a-InGaZnO4 at a low density of 4.75 g/cm³, 24 In atoms, quenched structure 6, no defects
functional: DFT-r2SCAN
remark: not checked against measurements; a learned potential made the glass
standard deviation over atoms of the initial-state In 1s shift: 0.29 eV
lowest initial-state In 1s binding-energy shift (relative to their mean): -0.59 eV
highest initial-state In 1s binding-energy shift (relative to their mean): 0.58 eV